r2SCAN+rVV10 run on near-interface Si dangling bond backed by three Si, HfO₂ on Si(001), 0.7 Å into the Si from interface 2, the lower (001) face of Si against HfO2, total charge 0, reaction: Si-H + NH3 → Si-NH2 + H2 (remark: one path at one site in one model; an end point may not be fully relaxed; more than one step, with one saddle converged; not checked against measurements) finished: saddle-point energy measured from the neutral passivated site and a gas-phase NH₃ molecule at infinite separation = 0.27 eV